BiSb3Sn4O14 (space group R-3m) by LAK (remark: doubtful: it includes the strain energy of another functional's geometry) => formation energy referenced to the Fd-3m phases of Bi2Sn2O7 and Sb2Sn2O7 -1.541 meV/atom